First-principles data

crystal, system, theory, remark, binding energy (positive if bound) relative to interstitial H 4.8 Å into the 4H-SiC (Fermi level at the VBM of 4H-SiC) [eV], binding energy (positive if bound) relative to interstitial H 4.8 Å into the 4H-SiC (Fermi level at mid-gap of 4H-SiC) [eV], binding energy (positive if bound) relative to interstitial H 4.8 Å into the 4H-SiC (Fermi level at the CBM of 4H-SiC) [eV]
Si dangling bond with three C neighbors and an added H atom near the 4H-SiC(0001)/Al₂O₃ interface, "0.9 Å into the 4H-SiC from interface 1, the Si face, (0001), of 4H-SiC against Al2O3", hybrid DFT (HSE06), one site in one model; a lower structure may be missing; this method missed its lab check, 0.40, 3.54, 1.86